DFT results

Within PBEsol, Ba2Ca2SbTe2Cl [I4/mmm, #139] is found to have an elastic tensor component C33 of 55.25 GPa, an elastic tensor component C44 of 11.47 GPa, a highest Γ-point phonon frequency of the simulation cell of 152.3 cm-1, an isotropic Poisson ratio (VRH) of 0.249, a speed of sound (longitudinal, polycrystalline) of 3.516 km s⁻¹ and an aggregate shear-wave velocity VS of 2.031 km s⁻¹.